optB88-vdW run on hexagonal SrCu3Si2 (space group P6/mmm), on the lattice of SrPt3Si2 finished: density of states within about 0.2 eV of the Fermi level = 0.457 states/eV per atom